Simulation summary

[PBEsol on HSE06 geometries] sapphire (aluminium oxide), Ca_Al–Ca_Al, charge -1, spin 1/2, about C1 symmetry, nucleus: Ca with 6 O at 2.05 to 2.40 Å, part of the defect, 2.22 Å from the atom with the most spin: ⁴³Ca quadrupolar coupling constant C_Q = -5.30 MHz, Voronoi spin population of the atom = -0.002 electrons
[DD-PBE0 on HSE06 geometries] w-aluminium nitride, V_N–Ca_Al, charge +1, spin 1/2, about Cs symmetry, nucleus: Ca with 4 N at 2.19 to 2.87 Å, part of the defect, 3.11 Å from the atom with the most spin: ⁴³Ca quadrupolar coupling constant C_Q = -2.68 MHz, Voronoi spin population of the atom = 0.163 electrons
[HSE06] β-gallia (space group C2/m), Cl_O–Ca_Ga, charge +2, spin 1, on the Ga site with 4 O at a mean 1.84 Å and the O site with 3 Ga at a mean 1.91 Å, about C1 symmetry, nucleus: Ca with 6 O at 2.11 to 2.58 Å and 1 Cl at 2.60 Å, part of the defect, 2.18 Å from the atom with the most spin: ⁴³Ca quadrupolar coupling constant C_Q = -3.70 MHz, quadrupolar asymmetry parameter η_Q = 0.59, Voronoi spin population of the atom = 0.010 electrons, s-orbital spin population in the atom's PAW sphere = 0.002 electrons, p-projected spin magnetization within the atom's PAW sphere = 0.004 electrons, d-orbital spin population in the atom's PAW sphere = 0.005 electrons
[HSE06] wurtzite gallium(III) nitride, In_Ga–Ca_Ga, charge +1, spin 1, about Cs symmetry, nucleus: Ca with 5 N at 2.19 to 2.90 Å, part of the defect, 2.26 Å from the atom with the most spin: ⁴³Ca quadrupolar coupling constant C_Q = 3.77 MHz, quadrupolar asymmetry parameter η_Q = 0.89, Voronoi spin population of the atom = 0.086 electrons, s-orbital spin population in the atom's PAW sphere = 0.011 electrons, p-projected spin magnetization within the atom's PAW sphere = 0.020 electrons, d-orbital spin population in the atom's PAW sphere = 0.059 electrons